{"compound": "Na2PtO2 (sodium platinum oxide)", "space_group": "Immm, no. 71", "method": "DFT (r2SCAN)", "calculated bandgap [eV]": 1.98}
{"compound": "SrPbF6 (strontium lead fluoride)", "space_group": "R-3, no. 148", "method": "r2SCAN+rVV10", "formation enthalpy [eV per atom]": -2.93}